{"compound": "4H-SiC", "system": "As–N complex (As_{Si}–N_{C}), global-minimum configuration found for each charge state", "method": "DFT-HSE06", "remark": "a charge isn't stable at this strain; not checked against measurements", "change in formation energy at a hydrostatic volume change of -1.5% (charge +1, Fermi level at the valence band top) [meV]": 65, "change in formation energy at -2% biaxial strain in the (001) plane (charge +1, Fermi level at the valence band top) [meV]": 299}
{"compound": "monoclinic HfO2", "space_group": "P21/c", "system": "S on O's site next to Y on Hf's site, in its lowest form at each charge", "method": "DFT-HSE06", "remark": "not checked against measurements", "change in formation energy at a hydrostatic volume change of -1.5% (charge +1, Fermi level at the valence band top) [meV]": 318, "change in formation energy at a hydrostatic volume change of +1.5% (charge +1, Fermi level at the valence band top) [meV]": -308, "change in formation energy at -2% biaxial strain in the (001) plane (charge +1, Fermi level at the valence band top) [meV]": 524, "change in formation energy at +2% biaxial strain in the (001) plane (charge +1, Fermi level at the valence band top) [meV]": -600, "change in formation energy at -1% strain under uniaxial stress along [100] (charge +1, Fermi level at the valence band top) [meV]": 162, "change in formation energy at +1% strain under uniaxial stress along [100] (charge +1, Fermi level at the valence band top) [meV]": -159}
{"compound": "wurtzite AlN", "space_group": "P63mc", "system": "Sc on Al's site next to a vacancy of Al, in its lowest form at each charge", "method": "DFT-HSE06", "remark": "not checked against measurements", "change in formation energy at a hydrostatic volume change of -1.5% (charge -3, Fermi level at the valence band top) [meV]": 233, "change in formation energy at a hydrostatic volume change of +1.5% (charge -3, Fermi level at the valence band top) [meV]": -247, "change in formation energy at -2% biaxial strain in the (001) plane (charge -3, Fermi level at the valence band top) [meV]": 1394, "change in formation energy at +2% biaxial strain in the (001) plane (charge -3, Fermi level at the valence band top) [meV]": -1534, "change in formation energy at -1% strain under uniaxial stress along [100] in the most favourable orientation (charge -3, Fermi level at the valence band top) [meV]": 258, "change in formation energy at +1% strain under uniaxial stress along [100] in the most favourable orientation (charge -3, Fermi level at the valence band top) [meV]": -296}
{"compound": "bixbyite Y₂O₃", "system": "Ge–O complex (Ge_{Y}–Oᵢ), global-minimum configuration found for each charge state", "method": "DFT-HSE06", "remark": "not checked against measurements", "change in formation energy at a hydrostatic volume change of -1.5% (charge +1, Fermi level at the valence band top) [meV]": -75, "change in formation energy at a hydrostatic volume change of +1.5% (charge +1, Fermi level at the valence band top) [meV]": 66, "change in formation energy at -2% biaxial strain in the (001) plane in the most favourable orientation (charge +1, Fermi level at the valence band top) [meV]": -107, "change in formation energy at +2% biaxial strain in the (001) plane in the most favourable orientation (charge +1, Fermi level at the valence band top) [meV]": 92, "change in formation energy at -1% strain under uniaxial stress along [110] in the most favourable orientation (charge +1, Fermi level at the valence band top) [meV]": -47, "change in formation energy at +1% strain under uniaxial stress along [110] in the most favourable orientation (charge +1, Fermi level at the valence band top) [meV]": -12}